Calculated properties

InAs (indium monoarsenide), Cr on the In site (CrIn), defect conc. 1E20/cm3, q = +1, 2 unpaired e⁻, excl. free-carrier scattering by r2SCAN + T-matrix and Boltzmann transport (remark: this method missed its lab check on dopants that give free carriers; the defect's scattering is probably a little low; leaves out scattering by the defect's spin or reorientation; the host's gap nearly or wholly closes in this functional) → mode-averaged phonon-defect scattering rate at ν = 0.5 THz 0.12 ns⁻¹, mode-averaged phonon-defect scattering rate at ν = 1 THz 3.4 ns⁻¹, mode-averaged phonon-defect scattering rate at ν = 1.5 THz 24 ns⁻¹, mode-averaged phonon-defect scattering rate at ν = 2 THz 69 ns⁻¹
ZnInGaO4 (space group R3m), P on O's site, ordered model, (3 Ga + 1 Zn)-coordinated O site, charge +1, P relaxed off the site, no free-carrier scattering, 1e20 defects/cm³ by HSE06 (partly with r2SCAN force constants) + T-matrix and Boltzmann transport (remark: the same calculation in r2SCAN missed its lab check on dopants that give free carriers; the defect's scattering is probably a little low; the real, disordered material conducts heat much less well) → mode-averaged phonon-defect scattering rate at ν = 0.5 THz 0.063 ns⁻¹, mode-averaged phonon-defect scattering rate at ν = 1 THz 1.2 ns⁻¹, mode-averaged phonon-defect scattering rate at ν = 1.5 THz 8.8 ns⁻¹